Computed values

HSEsol gives the (111) IrPt3 surface in Pm-3m, No. 221 (13.5 Å film) (remark: doubtful: it includes the strain energy of another functional's geometry) a specific surface energy of 2.19 J/m2.
DFT (r2SCAN) predicts that the (11-20) CaTlSbCl6 surface in P312, No. 149 (10.5 Å film) has a specific surface energy of 0.19 J/m2.